DFT results

* Rb<sub>2</sub>NaCoF<sub>6</sub> in Immm, #71: r2SCAN+U bulk modulus divided by modulus of rigidity 2.14, speed of longitudinal sound waves 4.38 km s⁻¹, transverse speed of sound 2.35 km s⁻¹, v<sub>m</sub> 2.62 km s⁻¹, Debye temperature 318 K, lower limit of lattice thermal conductivity 0.84 W/m-K